Simulation summary

diamond cubic silicon; optB86b-vdW; longitudinal speed of sound in a polycrystal 8.685 km/s; transverse speed of sound in a polycrystal 5.181 km/s; elastic Debye temperature 625.9 K; vs measured: longitudinal speed of sound = 8.43 km/s (approximate), transverse speed of sound = 5.344 km/s (cubic, 0 K), Debye temperature = 625 K (approximate value)
SnTa2Se6 in C2/m, no. 12, sheet, number of layers: 2; LDA; density of states within about 0.2 eV of the Fermi level 0.323 states/eV per atom
CoNiSi4 in P4/mmm, neutral C interstitial, 24-atom cell; PBEsol; density of states within about 0.4 eV of the Fermi level 0.232 states/eV per atom
CaSi2 in Fddd; SCAN (remark: doubtful); density of states within about 0.4 eV of the Fermi level 0.248 states/eV per atom